Ga8Te2Se3S3 in P3m1
functional: MACE-MPA-0+D3(BJ) (machine-learned potential)
atomic volume: 25.0 A^3/atom